Crystal & Case & Method & Shortest nonbonded distance from adsorbate Ta to surface C [Å] & Largest change in Ta-Cl bond length on adsorption [Å] \\
\hline
TaCl$_5$ on free-standing graphene & intact molecule, surface coverage 0.77 nm^-2 & r²SCAN+rVV10 & 3.91 & -0.088 \\